First-principles data

## Al4Ga4N7P in No. 6, Pb-on-Al substitution (site 1 of 4), 1 in 8
PBEsol results
theoretical energy of the lowest unoccupied state relative to the highest occupied state: 0.000 eV

## PdS2V in No. 187
PET-OMAD-S (machine-learned potential) results
lowest ω_opt(Γ) (< 0 if imaginary): 100.0 1/cm

## C8Si7Ti in No. 8, P-on-C substitution (site 6 of 8), 1 in 16
r2SCAN results
unit-cell parameter a: 21.40 angstrom
lattice parameter b: 3.136 angstrom
cell length c: 5.469 angstrom
mean distance between the dopant and its 4 nearest neighbours: 2.183 angstrom
per-atom volume change ΔV/V_0: 3.951 %

## Li2N2Ti (11-20) surface in No. 164, 9.1 Å film
rev-vdW-DF2 results
ionization potential: 3.98 eV

## In2Ga2PSb3 in P3m1, (11-20) surface, 10.8 Å film
r2SCAN+D3(BJ)-ATM results
electron affinity (EA): 3.78 eV

## C5Hf2WZr2 in No. 160, Na-on-Hf substitution (site 2 of 2), 1 in 6
PBEsol results
electronic density of states near the Fermi level (within about 0.4 eV): 0.350 states/eV per atom

## plutonium trichloride (0001) surface in No. 176, 6.2 Å film
LDA+U+SOC results
ionization potential: 6.06 eV

## F2O6P2Zr, Cl-on-F substitution in a sheet, 1 in 6
r2SCAN results
theoretical widest DOS gap near the Fermi level E_F: 4.874 eV
theoretical energy of the lowest unoccupied state relative to the highest occupied state: 4.874 eV